Formula  Case  Theory  Remark  Result
an adlayer of AlF on W(110)  1.14 nm² cell  rev-vdW-DF2  -  work function at an adsorbate density of 0.9 nm⁻² 5.51 eV; mean Bader partial charge summed over each adsorbate, at 0.9 adsorbates per square nanometer 0.55 e; work function at an adsorbate density of 7.0 nm⁻² 4.82 eV; mean Bader partial charge summed over each adsorbate, at 7.0 adsorbates per square nanometer 0.58 e; work function at an adsorbate density of 8.8 nm⁻² 5.47 eV; mean Bader partial charge summed over each adsorbate, at 8.8 adsorbates per square nanometer 0.62 e
P impurity at the coincidence interface of (110)-oriented Mo and (0001)-oriented Ru  preferred site, one solute per 1.05 nm², interface cell of 15:16 surface cells, relative rotation 24.7°, strain applied to Ru 3% and 0.9%  r2SCAN meta-GGA  an idealized interface, with no sites tried inside the Ru  minimum P-Ru distance from the solute 2.34 Å; minimum P-Mo distance from the solute 2.48 Å; Q_Bader(P solute) -0.95 e; Voronoi volume VV of solute P 14.3 Å³
a-InGaZnO (In:Ga:Zn = 2:3:1)  O atom (bonded to 1 In, 1 Ga and 1 Zn; 3.70 Å from the defect) at interstitial H (charge +1; as a hydroxyl; nearest metals Ga at 2.4 Å, Zn at 2.8 Å, In at 2.8 Å, In at 3.4 Å and In at 3.5 Å)  r2SCAN meta-GGA  such values missed their lab check; a learned potential made the glass  ¹⁷O C_Q 6.74 MHz; EFG tensor asymmetry 0.38
amorphous InGaZnO4  Ga atom (bonded to 4 O; 2.82 Å from the defect) at interstitial H (charge +1; as a hydroxyl; nearest metals Ga at 2.4 Å, Ga at 2.7 Å, Zn at 2.7 Å, Ga at 2.8 Å and Ga at 3.2 Å)  HSE06 on r2SCAN geometries  such values missed their lab check; a learned potential made the glass; includes a lasting rearrangement of the glass  ⁷¹Ga quadrupole coupling constant (C_Q) 22.5 MHz
bare NiAl(110)  surface Ni atom (bonded to 6 Al and 4 Ni, and to W of the adsorbate; 0.2 Å below the adsorbate-free surface's top heavy atom) beside reacted WF6 (split into F5W (on Al and Ni) and F (on Al)), coverage 1.08 per nm²  r2SCAN+rVV10  other products may be lower  shortest Ni-Al bond distance 2.40 Å; maximum Ni–Al bond length 2.60 Å; min. Ni-Ni bond distance 2.71 Å; largest bonded Ni–Ni distance 2.99 Å; interatomic distance of the Ni-W bond (substrate to adsorbate) 2.28 Å
elementary step CCHCH(C)O* + * → CCHCHO* + C* on Ir(111)  -  rev-vdW-DF2  not checked against measurements  reaction energy at infinite separation of the adsorbed species -0.81 eV
H_i defect in amorphous In-Ga-Zn oxide, cation ratio In:Ga:Zn = 2:1:2  charge -1, hydroxyl O bonded to Ga at 2.00 Å and In at 2.22 and 2.26 Å, next O at 1.97 Å from H  r2SCAN meta-GGA  a learned potential made the glass; this method's wavenumbers just missed their lab check  ν_O-H (harmonic) 3422 cm^-1; length of the O–H bond 0.983 Å; net charge on H by Bader partitioning 0.60 e
non-crystalline In-Zn oxide of metal composition In:Zn = 1:5  O atom (bonded to 4 Zn; 2.96 Å from the defect) at an O vacancy holding one H (charge +1; as H on metal; the missing O was bonded to 4 Zn; nearest metals Zn at 2.0 Å, Zn at 2.1 Å, Zn at 2.2 Å, Zn at 2.6 Å and Zn at 3.6 Å)  r2SCAN meta-GGA  such values missed their lab check; a learned potential made the glass; includes a lasting rearrangement of the glass; the sign means little, as η is near 1  ¹⁷O C_Q 2.03 MHz; EFG tensor asymmetry 0.92